Simulation summary

Calculations on Al$_{2}$Ir [Pnma] with r2SCAN meta-GGA yield a formation enthalpy of -0.84 eV per atom.
Calculations on RuNiBa$_{2}$O$_{6}$ [P6$_{3}$/mmc] with r2SCAN+U yield a formation enthalpy of -2.04 eV per atom.
With r2SCAN meta-GGA, we obtain for SrMg4In15 [P4/mmm] a formation enthalpy of -0.13 eV per atom.
With r2SCAN+rVV10, we obtain for BiIn$_{3}$Ba [I4mm] a formation enthalpy of -0.43 eV per atom.
Calculations on Ta4FePt [P4/mcc] with r2SCAN meta-GGA yield a formation enthalpy of -0.24 eV per atom.
Calculations on Zr4Fe3Al16 [P4/mmm] with r2SCAN meta-GGA yield a formation enthalpy of -0.38 eV per atom.
With r2SCAN meta-GGA, we obtain for Ti3Ni2Rh [P4/mmm] a formation enthalpy of -0.49 eV per atom.
Calculations on S [P3121] with r2SCAN+rVV10 yield a formation enthalpy of 0.04 eV per atom. As measured, S (monoclinic, P21/c) has a formation enthalpy of 0.3 kJ/mol (298 K).
With r2SCAN+rVV10, we obtain for In$_{3}$SrRb$_{3}$I$_{8}$ [R$\bar{3}$m] a formation enthalpy of -1.24 eV per atom.
With r2SCAN+rVV10, we obtain for PmCl3 [P63/mmc] a formation enthalpy of -2.56 eV per atom.
With r2SCAN meta-GGA, we obtain for Cs4Rb2Zn2O5 [Cm] a formation enthalpy of -1.37 eV per atom.
With r2SCAN meta-GGA, we obtain for NpSi [Cmcm] a formation enthalpy of -0.60 eV per atom.
With r2SCAN meta-GGA, we obtain for HfFeAl2 [P21/m] a formation enthalpy of -0.34 eV per atom.
Calculations on HoGa3 [P63/mmc] with r2SCAN meta-GGA yield a formation enthalpy of -0.56 eV per atom.
With r2SCAN meta-GGA, we obtain for La3Mo2N6 [I4/mmm] a formation enthalpy of -1.25 eV per atom.
Calculations on CoCuO$_{3}$ [R$\bar{3}$] with r2SCAN+U yield a formation enthalpy of -0.85 eV per atom.
Calculations on In$_{3}$Pd$_{5}$ [Cmmm] with r2SCAN meta-GGA yield a formation enthalpy of -0.57 eV per atom.
Calculations on Cs2NbCl4F2 [I4/mmm] with r2SCAN+rVV10 yield a formation enthalpy of -2.49 eV per atom.
With r2SCAN meta-GGA, we obtain for ScZrTi2Sb2 [I4mm] a formation enthalpy of -0.77 eV per atom.
Calculations on InPO$_{4}$ [C222$_{1}$] with r2SCAN meta-GGA yield a formation enthalpy of -2.14 eV per atom.
With r2SCAN meta-GGA, we obtain for RuV$_{3}$ [Fm$\bar{3}$m] a formation enthalpy of -0.32 eV per atom.
Calculations on Cu$_{3}$S$_{2}$ [P$\bar{4}$2$_{1}$m] with r2SCAN meta-GGA yield a formation enthalpy of -0.27 eV per atom.
With r2SCAN meta-GGA, we obtain for Mo$_{6}$TlSe$_{8}$ [R$\bar{3}$] a formation enthalpy of -0.60 eV per atom.
Calculations on Ba2BeAs2 [Ibam] with r2SCAN+rVV10 yield a formation enthalpy of -1.11 eV per atom.